formula  space group  system  functional  result
KBa3Nb4O12  P4/mmm  C-for-O substitution (C_{O}) (site 3 of 3), 1 in 24  PBEsol  DOS within ~0.4 eV of EF 0.182 states/eV per atom
Ru5CoAl6  P4/mmm  -  MS0  DOS within ~0.4 eV of EF 0.671 states/eV per atom
TiCo3Al2  Cmmm  -  PBEsol  DOS within ~0.4 eV of EF 0.587 states/eV per atom; spin polarisation near the Fermi level 19.15 %; largest atomic spin magnetic moment 0.347 μ_B
TaPd9Zn2  P4/mmm  neutral Ta-on-Zn antisite (Ta_{Zn}), 48-atom cell  r2SCAN  DOS within ~0.4 eV of EF 0.570 states/eV per atom